Computed values

[DFT (PBEsol)] Ni2VZn (110) surface (P4/mmm), 7.2 Å thick film: average DOS within approximately ±0.2 eV of the Fermi level = 0.989 states/eV per atom
[hybrid DFT (HSE06)] Ca2Cl3O2 (C2/m): average DOS within approximately ±0.2 eV of the Fermi level = 0.330 states/eV per atom
[DFT (PBEsol)] neptunium (100) surface (P4/nmm), 6.8 Å thick film: average DOS within approximately ±0.2 eV of the Fermi level = 3.152 states/eV per atom
[r²SCAN+D3(BJ)] HfSSe3Ta (Pm), ultrathin sheet, 1 monolayer: average DOS within approximately ±0.2 eV of the Fermi level = 0.347 states/eV per atom
[hybrid DFT (HSE06)] Mn2Ga3 (P4/m): average DOS within approximately ±0.2 eV of the Fermi level = 0.391 states/eV per atom, degree of spin polarisation around E_F = -27.51 %, maximum spin magnetic moment on a single atom = 3.852 μB
[DFT (r2SCAN)] Ag4Zn3Zr2 (001) surface (Fmmm), 6.7 Å thick film: average DOS within approximately ±0.2 eV of the Fermi level = 0.777 states/eV per atom
[hybrid DFT (HSE06)] Sc2CuGa3 (P3m1), (11-20) surface, 6.3 Å film: average DOS within approximately ±0.2 eV of the Fermi level = 0.534 states/eV per atom
[DFT (r2SCAN)] Ba3Sr4 (101) surface (I4/mmm), 9.5 Å thick film: average DOS within approximately ±0.2 eV of the Fermi level = 1.547 states/eV per atom
[DFT (PBEsol)] RuIn3, (100) film, about 7 Å thick, with Pb for the outermost In: average DOS within approximately ±0.2 eV of the Fermi level = 0.816 states/eV per atom
[DFT (PBEsol)] NiBiO4 (I41md), (110) surface, 7.1 Å film: average DOS within approximately ±0.2 eV of the Fermi level = 0.352 states/eV per atom, degree of spin polarisation around E_F = -60.90 %, maximum spin magnetic moment on a single atom = 0.451 μB
[DFT (LDA)] AlCa2Si (010) surface (Amm2), 6.6 Å thick film: average DOS within approximately ±0.2 eV of the Fermi level = 0.664 states/eV per atom
[DFT (PBEsol)] GaNiY (010) surface (Pnma), 8.5 Å thick film: average DOS within approximately ±0.2 eV of the Fermi level = 0.708 states/eV per atom
[DFT (LDA)] Sc2NiAl4Ge2 (I4/mmm), (101) surface, 7.8 Å film (remark: doubtful): average DOS within approximately ±0.2 eV of the Fermi level = 0.472 states/eV per atom
[HSEsol] Sr2PtIn6 (P-3m1), (10-10) surface, 11.4 Å film (remark: doubtful): average DOS within approximately ±0.2 eV of the Fermi level = 0.386 states/eV per atom
[DFT (r2SCAN)] La4PdNi (P4/mcc), (101) surface, 7.1 Å film: average DOS within approximately ±0.2 eV of the Fermi level = 0.988 states/eV per atom
[DFT (PBEsol)] GeHf2 (100) surface (I4/mcm), 13.1 Å thick film: average DOS within approximately ±0.2 eV of the Fermi level = 0.632 states/eV per atom
[DFT (r2SCAN)] PdRu4Si5 (P4/mmm): average DOS within approximately ±0.2 eV of the Fermi level = 0.181 states/eV per atom
[DFT (LDA)] Au2ScSi (110) surface (Cmcm), 11.1 Å thick film: average DOS within approximately ±0.2 eV of the Fermi level = 0.548 states/eV per atom
[MS-PBEl] Ir2NbTiY (100) surface (I-4m2), 6.5 Å thick film: average DOS within approximately ±0.2 eV of the Fermi level = 1.027 states/eV per atom
[DFT (r2SCAN)] BaRuP (P4/nmm): average DOS within approximately ±0.2 eV of the Fermi level = 0.571 states/eV per atom
[DFT (PBEsol)] CuSSc2 (Cmcm): average DOS within approximately ±0.2 eV of the Fermi level = 0.529 states/eV per atom
[WC] Al2CaRh2 (100) surface (P4/mbm), 7.4 Å thick film: average DOS within approximately ±0.2 eV of the Fermi level = 0.457 states/eV per atom
[optPBE-vdW] IrSb (P63/mmc), (11-20) surface, 10.0 Å film: average DOS within approximately ±0.2 eV of the Fermi level = 0.508 states/eV per atom
[DFT (r2SCAN)] La3Bi2Se (P-3m1), (10-10) surface, 3.9 Å film: average DOS within approximately ±0.2 eV of the Fermi level = 0.770 states/eV per atom